First-principles data

| compound | functional | remark | result |
|---|---|---|---|
| I-42d CuAlTe2(110) on I-42d CdSnAs2(110) | r2SCAN+rVV10 with dielectric-dependent hybrid r2SCAN band edges | not checked against measurements | valence band offset ΔEv (positive if lower in CdSnAs2) -0.13 eV; conduction band offset ΔEc (positive if lower in CdSnAs2) 1.92 eV |
| P63/mmc InGaO3(0001) on I-42d SiO2(110) | r2SCAN+rVV10 | - | shortest interfacial contact distance 1.60 Å |